Calculated properties

As3 Bi1 Na4 Rb8 (Imm2, orthorhombic) by DFT (r2SCAN) (remark: doubtful) => hole effective mass (harmonic mean over directions) 0.676 m_e
As3 Be2 Sb1 Si1 Sn1 (P1, triclinic) by DFT (r2SCAN) => hole effective mass (harmonic mean over directions) 0.176 m_e, shear modulus (VRH average) 48.50 GPa, Young's modulus (Voigt–Reuss–Hill average) 118.1 GPa, excess enthalpy over a mechanical mixture of I-4 Be2SnSiAs4 and I-4 Be2SnSiSb4 22.21 meV atom⁻¹, Poisson's ratio (Hill) 0.217, longitudinal wave velocity of the polycrystalline aggregate 5.272 km s⁻¹
Ag1 Au3 Hg4 S3 Se1 (P1, triclinic) by SOGGA => hole effective mass (harmonic mean over directions) 0.221 m_e
Cs4CuAgNb2S8 (F222) by DFT (PBEsol) => hole effective mass (harmonic mean over directions) 2.136 m_e, excess enthalpy over a mechanical mixture of Fddd Cs2AgNbS4 and Fddd Cs2CuNbS4 5.250 meV atom⁻¹
Ag2 Cu1 Sc3 Se6 (P-31m, trigonal) by DFT (LDA) (remark: doubtful: the gap is so narrow that the bands may be inverted) => hole effective mass (harmonic mean over directions) 0.222 m_e
Br4 Cr1 Li1 (P2/m, monoclinic), 2D sheet, 1 layer by hybrid DFT (HSE06) => hole effective mass (harmonic mean over directions) 0.849 m_e, maximum local spin moment 3.028 Bohr magnetons
Al1 Ga1 S3 (Cmc21, orthorhombic), 2D sheet, 1 layer by TASK => hole effective mass (harmonic mean over directions) 2.266 m_e
Al2 As4 B4 P1 Sb1 (Cm, monoclinic) by HSE12s => hole effective mass (harmonic mean over directions) 0.253 m_e, shear modulus (VRH average) 84.38 GPa, Young's modulus (Voigt–Reuss–Hill average) 202.1 GPa, highest zone-center phonon frequency of the computed cell 678.8 cm⁻¹, excess enthalpy over a mechanical mixture of Imm2 AlB2PAs2 and Imm2 AlB2SbAs2 17.60 meV atom⁻¹, Poisson's ratio (Hill) 0.197